Simulation summary

cubic indium oxide, F–C defect pair (F_O–C_O), charge 0, spin 1/2, about C1 symmetry, nucleus: In with 5 O at 2.15 to 2.33 Å and 1 C at 2.21 Å, 2.21 Å from the atom with the most spin by PBEsol on HSE06 geometries (remark: this charge is never the stable one; the isotropic part lacks core polarization) => indium-115 isotropic HFC constant 1.47 MHz, anisotropic ¹¹⁵In hyperfine interaction constant b (A∥ = a + 2b) 14.7 MHz